DFT results

At the HSE06 (partly with r2SCAN force constants) + T-matrix and Boltzmann transport level, As on N's site in BN (space group F-43m) (neutral, 1e20 defects/cm³, 300 K, relaxation-time approximation) (remark: the same calculation in r2SCAN missed its lab check) shows a frequency below which phonons carry 50% of the heat of 9.0 THz and a mean free path below which phonons carry 50% of the heat of 130 nm.
According to HSE06 (partly with r2SCAN force constants) + T-matrix and Boltzmann transport, Cr on the B site in cubic BAs (within the relaxation time approximation at 300 K, 1 × 10^20 defects per cm^3, each with charge +1 and 2 unpaired electrons, no scattering by free carriers) (remark: the same calculation in r2SCAN missed its lab check on dopants that give free carriers; leaves out scattering by the defect's spin or reorientation; from a small supercell, whose images affect the defect strongly) has a frequency below which phonons carry 50% of the heat of 3.4 THz and a mean free path below which phonons carry 50% of the heat of 170 nm.
According to r2SCAN + T-matrix and Boltzmann transport, Fe on Si's site in 3C-SiC (space group F-43m) (neutral, 1e20 defects/cm³, 300 K, relaxation-time approximation) (remark: this method missed its lab check; may not be converged in the phonon mesh) has a frequency below which phonons carry 50% of the heat of 3.1 THz and a mean free path below which phonons carry 50% of the heat of 1100 nm.
At the r2SCAN + T-matrix and Boltzmann transport level, Na on Ga's site in ZnInGaO4 (space group R3m) (ordered model, charge -2, no free-carrier scattering, 1e20 defects/cm³, 300 K, relaxation-time approximation) (remark: this method missed its lab check on dopants that give free carriers; the defect's scattering is probably a little low; the real, disordered material conducts heat much less well) shows a frequency below which phonons carry 50% of the heat of 1.5 THz and a mean free path below which phonons carry 50% of the heat of 210 nm.
According to HSE06 (partly with r2SCAN force constants) + T-matrix and Boltzmann transport, Se on Ge's site in diamond-cubic Ge (space group Fd-3m) (neutral, 1e20 defects/cm³, 300 K, relaxation-time approximation) (remark: the same calculation in r2SCAN missed its lab check; rough, as its electronic state depends on the k-points; the force constants are rough) has a frequency below which phonons carry 50% of the heat of 0.99 THz and a mean free path below which phonons carry 50% of the heat of 770 nm.
At the PBEsol (partly with r2SCAN force constants) + T-matrix and Boltzmann transport level, Be on the Al site in α-Al2O3 (space group R-3c) (defect charge +3, Be in a relaxed off-site position, scattering by free carriers excluded, 1e20 defects per cm³, at 300 K within the RTA) (remark: the same calculation in r2SCAN missed its lab check on dopants that give free carriers; the defect's scattering is probably a little low) shows a frequency below which phonons carry 50% of the heat of 3.8 THz and a mean free path below which phonons carry 50% of the heat of 50 nm.
At the PBEsol (partly with r2SCAN force constants) + T-matrix and Boltzmann transport level, Mo at a substitutional site in cubic diamond (C) (q = +1, 1 unpaired spin, defect density 1e20 cm⁻³, RTA at 300 K without phonon-carrier scattering) (remark: the same calculation in r2SCAN missed its lab check on dopants that give free carriers; leaves out scattering by the defect's spin or reorientation; rough, as its electronic state depends on the k-points; sensitive to a small gap between the defect's levels) shows a frequency below which phonons carry 50% of the heat of 15 THz and a mean free path below which phonons carry 50% of the heat of 75 nm.
According to r2SCAN + T-matrix and Boltzmann transport, Si on P's site in zinc-blende AlP (space group F-43m) (charge -1, no free-carrier scattering, 1e20 defects/cm³, 300 K, relaxation-time approximation) (remark: this method missed its lab check on dopants that give free carriers; the defect's scattering is probably a little low; the change in the bonds probably reaches beyond the atoms calculated) has a frequency below which phonons carry 50% of the heat of 3.0 THz and a mean free path below which phonons carry 50% of the heat of 220 nm.
According to PBEsol (partly with r2SCAN force constants) + T-matrix and Boltzmann transport, Be on the Zn site in ZnSe (BTE-RTA at 300 K, neutral defect density of 1e20 cm^-3) (remark: the same calculation in r2SCAN missed its lab check; a lower structure may have been missed; this charge state may not be the stable one) has a frequency below which phonons carry 50% of the heat of 1.2 THz and a mean free path below which phonons carry 50% of the heat of 200 nm.
At the r2SCAN + T-matrix and Boltzmann transport level, W on the Al site in AlAs (within the relaxation time approximation at 300 K, 1 × 10^20 defects per cm^3, each with charge +1 and 2 unpaired electrons, no scattering by free carriers) (remark: this method missed its lab check on dopants that give free carriers; the defect's scattering is probably a little low; leaves out scattering by the defect's spin or reorientation) shows a frequency below which phonons carry 50% of the heat of 2.4 THz and a mean free path below which phonons carry 50% of the heat of 88 nm.
At the HSE06 (partly with r2SCAN force constants) + T-matrix and Boltzmann transport level, Cu on the Ga site in GaP (q = -2, defect density 1×10²⁰ cm⁻³, RTA at 300 K, without phonon-carrier scattering) (remark: the same calculation in r2SCAN missed its lab check on dopants that give free carriers; the defect's scattering is probably a little low; the change in the bonds probably reaches beyond the atoms calculated) shows a frequency below which phonons carry 50% of the heat of 1.9 THz and a mean free path below which phonons carry 50% of the heat of 810 nm.
According to PBEsol (partly with r2SCAN force constants) + T-matrix and Boltzmann transport, Sb on the Al site in AlN (q = -2, defect density 1×10²⁰ cm⁻³, RTA at 300 K, without phonon-carrier scattering) (remark: the same calculation in r2SCAN missed its lab check on dopants that give free carriers; the defect's scattering is probably a little low; from a small supercell, whose images affect the defect strongly) has a frequency below which phonons carry 50% of the heat of 6.2 THz and a mean free path below which phonons carry 50% of the heat of 33 nm.
According to PBEsol (partly with r2SCAN force constants) + T-matrix and Boltzmann transport, Sb on As's site in zinc-blende GaAs (space group F-43m) (neutral, 1e20 defects/cm³, 300 K, relaxation-time approximation) (remark: the same calculation in r2SCAN missed its lab check) has a frequency below which phonons carry 50% of the heat of 1.4 THz and a mean free path below which phonons carry 50% of the heat of 210 nm.
At the PBEsol (partly with r2SCAN force constants) + T-matrix and Boltzmann transport level, F on the As site in InAs (uncharged, F shifted off its lattice site, akin to an interstitial next to a vacancy, 1E20 defects per cm³, temperature 300 K, relaxation-time approx.) (remark: the same calculation in r2SCAN missed its lab check; the host's gap nearly or wholly closes in this functional; rough, as an atom is too loosely held to be harmonic) shows a frequency below which phonons carry 50% of the heat of 0.70 THz and a mean free path below which phonons carry 50% of the heat of 210 nm.
According to HSE06 (partly with r2SCAN force constants) + T-matrix and Boltzmann transport, a vacant O lattice site in alpha-Ga2O3 (q = +2, defect density 1×10²⁰ cm⁻³, RTA at 300 K, without phonon-carrier scattering) (remark: the same calculation in r2SCAN missed its lab check on dopants that give free carriers; the defect's scattering is probably a little low; the change in the bonds probably reaches beyond the atoms calculated; a lower structure may have been missed; this charge state may not be the stable one) has a frequency below which phonons carry 50% of the heat of 2.5 THz and a mean free path below which phonons carry 50% of the heat of 51 nm.
According to PBEsol (partly with r2SCAN force constants) + T-matrix and Boltzmann transport, interstitial Si in InP (q = +2, defect density 1×10²⁰ cm⁻³, RTA at 300 K, without phonon-carrier scattering) (remark: the same calculation in r2SCAN missed its lab check on dopants that give free carriers; the defect's scattering is probably a little low) has a frequency below which phonons carry 50% of the heat of 1.0 THz and a mean free path below which phonons carry 50% of the heat of 630 nm.
At the PBEsol (partly with r2SCAN force constants) + T-matrix and Boltzmann transport level, As on the B site in zinc blende BP (space group F-43m) (q = +1, 1 unpaired spin, defect density 1e20 cm⁻³, RTA at 300 K without phonon-carrier scattering) (remark: the same calculation in r2SCAN missed its lab check on dopants that give free carriers; leaves out scattering by the defect's spin or reorientation; from a small supercell, whose images affect the defect strongly) shows a frequency below which phonons carry 50% of the heat of 4.7 THz and a mean free path below which phonons carry 50% of the heat of 180 nm.
According to PBEsol (partly with r2SCAN force constants) + T-matrix and Boltzmann transport, interstitial Zn in β-Si3N4 (q = +2, defect density 1×10²⁰ cm⁻³, RTA at 300 K, without phonon-carrier scattering) (remark: the same calculation in r2SCAN missed its lab check on dopants that give free carriers; the defect's scattering is probably a little low; this method makes the pure crystal's conductivity far too high; rough, as an atom is too loosely held to be harmonic) has a frequency below which phonons carry 50% of the heat of 4.7 THz and a mean free path below which phonons carry 50% of the heat of 130 nm.
At the PBEsol (partly with r2SCAN force constants) + T-matrix and Boltzmann transport level, interstitial Fe in bixbyite In2O3 (within the relaxation time approximation at 300 K, 1 × 10^20 defects per cm^3, each with charge +3 and 5 unpaired electrons, no scattering by free carriers) (remark: the same calculation in r2SCAN missed its lab check on dopants that give free carriers; the defect's scattering is probably a little low; leaves out scattering by the defect's spin or reorientation; rough, as an atom is too loosely held to be harmonic) shows a frequency below which phonons carry 50% of the heat of 1.7 THz and a mean free path below which phonons carry 50% of the heat of 39 nm.
At the PBEsol (partly with r2SCAN force constants) + T-matrix and Boltzmann transport level, Sb on the Ge site in rutile GeO2 (q = +1, defect density 1×10²⁰ cm⁻³, RTA at 300 K, without phonon-carrier scattering) (remark: the same calculation in r2SCAN missed its lab check on dopants that give free carriers; the defect's scattering is probably a little low) shows a frequency below which phonons carry 50% of the heat of 3.9 THz and a mean free path below which phonons carry 50% of the heat of 58 nm.
At the HSE06 (partly with r2SCAN force constants) + T-matrix and Boltzmann transport level, As on the O site in ZnO (q = -1, defect density 1×10²⁰ cm⁻³, RTA at 300 K, without phonon-carrier scattering) (remark: the same calculation in r2SCAN missed its lab check on dopants that give free carriers; the defect's scattering is probably a little low) shows a frequency below which phonons carry 50% of the heat of 1.8 THz and a mean free path below which phonons carry 50% of the heat of 90 nm.
According to HSE06 (partly with r2SCAN force constants) + T-matrix and Boltzmann transport, Br at a substitutional site in Si (q = +1, defect density 1×10²⁰ cm⁻³, RTA at 300 K, without phonon-carrier scattering) (remark: the same calculation in r2SCAN missed its lab check on dopants that give free carriers; rough, as its electronic state depends on the k-points) has a frequency below which phonons carry 50% of the heat of 1.3 THz and a mean free path below which phonons carry 50% of the heat of 1400 nm.
According to HSE06 (partly with r2SCAN force constants) + T-matrix and Boltzmann transport, Pb on the Mg site in MgO (BTE-RTA at 300 K, neutral defect density of 1e20 cm^-3) (remark: the same calculation in r2SCAN missed its lab check) has a frequency below which phonons carry 50% of the heat of 6.7 THz and a mean free path below which phonons carry 50% of the heat of 19 nm.
At the HSE06 (partly with r2SCAN force constants) + T-matrix and Boltzmann transport level, W on the Ga site in GaN (q = +3, defect density 1×10²⁰ cm⁻³, RTA at 300 K, without phonon-carrier scattering) (remark: the same calculation in r2SCAN missed its lab check on dopants that give free carriers; the defect's scattering is probably a little low; from a small supercell, whose images affect the defect strongly) shows a frequency below which phonons carry 50% of the heat of 1.6 THz and a mean free path below which phonons carry 50% of the heat of 1200 nm.